* cubic Laves phase HoIr2: PBE0 formation energy from the elements -0.9 eV per atom